[r2SCAN] Mg-Sc-Ga compound MgScGa [Pnma, #62], (001)-oriented surface, slab thickness = 12.4 Å: mean distance to the nearest neighbour = 2.765 Å, distance between the film's outermost nuclei = 11.60 Å, shortest distance between two atoms = 2.671 Å
[MS-PBEl] La-In compound LaIn6 [P4/nbm, #125], (100)-oriented surface, slab thickness = 9.8 Å (remark: doubtful): density of states within about 0.2 eV of the Fermi level = 0.535 states/eV per atom